Computed values

Hf7Ge8 (P2_1, monoclinic)
functional: DFT-PBEsol
formation energy from the elements: -0.60 eV/atom

GaSc2ZnCuO6 (C2/m, monoclinic)
functional: DFT-r2SCAN
formation energy from the elements: -2.59 eV/atom

Ta4RuTe4 (C2/c, monoclinic)
functional: DFT-r2SCAN
formation energy from the elements: -0.41 eV/atom

Bi16Cu4Ni12Co2Mg7Li4 (R-3m, rhombohedral)
functional: DFT-r2SCAN
formation energy from the elements: -0.10 eV/atom

ordered Bi2Te0.5Se2.5 (P2/m, monoclinic)
functional: r2SCAN+rVV10
formation energy from the elements: -0.39 eV/atom

Cd2Si2SbAs3 (P2221)
functional: r2SCAN+rVV10
formation energy from the elements: -0.12 eV/atom

copper vanadium telluride (P-42m, tetragonal)
functional: r2SCAN+rVV10
formation energy from the elements: -0.22 eV/atom

silver sulfide (Fd-3m, cubic)
functional: DFT-r2SCAN
formation energy from the elements: 0.01 eV/atom
lab value: Ag2S (α, orthorhombic, P21/c): formation enthalpy -32.6 kJ/mol, or -0.113 eV/atom (298 K)

Ti4Sc3Mn4MgO16 (P2/m, monoclinic)
functional: DFT-r2SCAN
formation energy from the elements: -3.01 eV/atom

NaZn3GaS5 (P213)
functional: r2SCAN+rVV10
formation energy from the elements: -0.98 eV/atom

In3AlAs4 (Amm2)
functional: DFT-HSE06
formation energy from the elements: -0.40 eV/atom

ZnY2BaO5 (Pnma, orthorhombic)
functional: r2SCAN+rVV10
formation energy from the elements: -3.23 eV/atom

CuLiO2 (P2_1/m, monoclinic)
functional: r2SCAN+U+rVV10
formation energy from the elements: -1.21 eV/atom

LiLa3MgO6 (R-3c)
functional: DFT-r2SCAN
formation energy from the elements: -3.25 eV/atom

SrYS2 (P4/nmm)
functional: r2SCAN+rVV10
formation energy from the elements: -2.34 eV/atom

Mo3ReAsTe7 (Pm)
functional: r2SCANh
formation energy from the elements: -0.19 eV/atom